DFT results

In8 S2 Se5 Te1, neutral In-site vacancy (site 1 of 8) in a sheet, 32 atoms per supercell by r2SCAN+D3(BJ)-ATM (remark: doubtful) -> work function 5.6 eV
Sn2Si3 (I-4m2), Ge substituting for Sn (site 2 of 3), 1 in 12 by vdW-DF2 -> calculated occupied-unoccupied gap 0.000 eV
Ag1 Ba1 Se3 Y1 (#63), (110)-oriented surface, d_slab = 4.0 Å by HSE06 -> calculated minimum direct band gap 1.951 eV
C3 Hf1 Ta1 V1 (#107), (100)-oriented surface, d_slab = 4.7 Å by PET-MAD-S 1.6 (machine-learned potential) -> surface energy 3.7 J/m²
zinc monoselenide (ZnSe) (#136), (101)-oriented surface, d_slab = 10.4 Å by HSEsol -> conduction band minimum below the vacuum level 3.5 eV [experimental value: ZnSe (F-43m): electron affinity = 4.09 eV (approximate value)]
Ca1 Ni4 O8 (#166), Sb atom occupying a Ni lattice site (site 2 of 2), 1/8 substitution by PBEsol -> electronic DOS in a window of about ±0.4 eV centered on the Fermi energy 0.489 states/eV per atom, DOS spin polarization near E_F 39.54 %, total spin moment m_s of the cell 4.831 μB, largest atomic spin magnetic moment 1.449 μB
trititanium aluminide (Ti3Al) (#194) by r2SCAN -> lattice parameter a 5.753 angstrom, lattice constant c 4.625 angstrom [experimental value: a = 5.77, c = 4.64 Å (DO19)]
Y3Sn7 (Cmmm), (100) surface, 6.5 Å film by HSE06 -> work function 3.9 eV
Ag1 Co3 (#187), Zn atom occupying an Ag lattice site, 1/9 substitution by r2SCAN+rVV10 (remark: doubtful: it includes the strain energy of another functional's geometry) -> energy of substitution -1.1 eV
Cr1 Mo1 (#221), (110)-oriented surface, d_slab = 10.5 Å by HSE06 -> work function 4.7 eV
Mo5 Nb1 W2 (#139) by LDA -> electronic DOS in a window of about ±0.4 eV centered on the Fermi energy 0.505 states/eV per atom
Nb4 Pb1 Ta4 (#44) by r2SCAN+rVV10 -> formation energy per atom 0.1 eV/atom
C1 N2 Zr6 (#162), neutral N-site vacancy, relative to the pure elements, supercell of 27 atoms by HSE06 (remark: doubtful: it includes the strain energy of another functional's geometry) -> defect formation energy 4.2 eV
Mo2 Ni1 Ti3 (#123), Zr atom occupying a Ti lattice site (14-fold site), 16.7% Zr-doped by OFR2 -> electronic DOS in a window of about ±0.4 eV centered on the Fermi energy 1.110 states/eV per atom
CaAl2Te4 (P4/nbm) by GAM -> C44 15.23 GPa
B1 C4 Cs1 N4 (#15), Ge atom occupying a B lattice site, 1/4 substitution by HSE06 -> calculated widest gap in the density of states around E_F 5.179 eV, calculated occupied-unoccupied gap 1.289 eV, total spin moment m_s of the cell 1 μB, largest atomic spin magnetic moment 0.085 μB
Au1 Co2 Hf5 (#140), neutral Au-on-Co antisite defect, 32 atoms per supercell by PBEsol -> electronic DOS in a window of about ±0.4 eV centered on the Fermi energy 0.966 states/eV per atom
Sr2PdIn2 (C2/m), (010) surface, 8.8 Å film by LDA -> work function 2.7 eV
Co2 Ir1 Ni1 (#187), (11-20)-oriented surface, d_slab = 6.5 Å by LDA -> work function 4.6 eV
Ga2 Mg4 N1 (#141), neutral Mg-site vacancy (9-fold site), relative to the pure elements, supercell of 28 atoms by SevenNet-l3i5 (machine-learned potential) -> defect formation energy 0.9 eV
Mo2 Se3 Te5 W2 (#156), neutral Te-site vacancy (site 1 of 5), relative to the pure elements, supercell of 36 atoms by PET-OMAD-S (machine-learned potential) (remark: doubtful: it includes the strain energy of another functional's geometry) -> defect formation energy 2.6 eV
CaMgSn6 (P4/mmm), Y substituting for Ca, 1 in 4 by PET-MAD-S 1.6 (machine-learned potential) -> energy of substitution -0.2 eV
GaAl5As4Sb2 (Cm) by PBEsol -> volume 25 Å^3/atom
TiP2O6F2 (P-3), Sb substituting for P, 1 in 6 by r2SCANh -> calculated widest gap in the density of states around E_F 4.374 eV, calculated occupied-unoccupied gap 4.374 eV